DFT results

- interstitial C impurity at a Σ17 asymmetric high-angle grain boundary in bcc Mo (61.9°, (1 -5 5)/(-7 -1 1)), site no. 14 of 64 in order of increasing energy from a machine-learning potential, 0.71 solutes per nm²: PBEsol (remark: not checked against measurements) ΔE_seg (reference: solute at its most stable site in bulk Mo, negative = favourable) -1.60 eV